Calculated properties

r²SCAN+U run on NiB2S4O16 (No. 15) finished: energy above hull = 0.0 meV/atom, density = 2.86 g/cm³